{"formula": "CoPt₂NiSi₄", "sg": "Pm, No. 6", "xc": "r2SCAN", "mean distance from the Si site to its first shell of neighbours [Å]": 2.448}
{"formula": "CoNi3Si4", "sg": "Pm", "xc": "PBEsol", "mean distance from the Si site to its first shell of neighbours [Å]": 2.366}
{"formula": "MgZnSi₂O₆", "sg": "Cm, No. 8", "xc": "r2SCAN", "mean distance from the Si site to its first shell of neighbours [Å]": 1.761}
{"formula": "Si₄Sb₃Br₃", "sg": "P2₁/m, No. 11", "xc": "rev-vdW-DF2", "mean distance from the Si site to its first shell of neighbours [Å]": 2.774}